Simulation summary

crystal  symmetry  method  formation energy from the elements [eV atom⁻¹]
NaMoN2  #194  DFT (PBE)  -0.34